Simulation summary

HSE06 run on BiInSe3, nanosheet finished: computed energy gap = 1.87 eV
r²SCAN run on Ge5Si2C3 (Cm) finished: a = 21.09 angstrom, lattice parameter b = 2.859 angstrom, length of lattice vector c = 4.767 angstrom, density = 5.373 g/cm^3, avg. NN distance rNN = 2.032 angstrom, lattice angle β of the conventional cell = 101.8 degrees
LDA run on TaSiC2 (No. 156), under uniaxial strain of -3% in the [11-20] direction finished: DOS within ~0.4 eV of EF = 0.358 states/eV per atom, E(ε) − E(0) = 11.91 meV/atom, uniaxial stress (tension positive) = -10.70 GPa
r2SCAN+D3(BJ) run on ZrSn2S6 (C2/m) finished: shortest center-to-vertex distance in the S coordination polyhedron = 2.555 angstrom, largest S–ligand distance in the first coordination shell = 2.606 angstrom
HSEsol run on Sb2S3 (R-3m) finished: computed direct gap Eg,dir = 0.492 eV [expt.: Sb2S3 (Pnma): smallest direct gap = 1.72 eV (single crystal, direct, optical absorption)]
PW91 run on TiSn2S4Se2, nanosheet (remark: doubtful) finished: ionization potential (IP) = 6.11 eV
PBEsol run on KLiNb2O6 (R32) finished: effective mass of electrons = 0.49 mₑ
r²SCAN run on SnSi7 (R3m) (remark: without LO-TO splitting) finished: highest-frequency Γ mode without LO–TO splitting = 501 cm^-1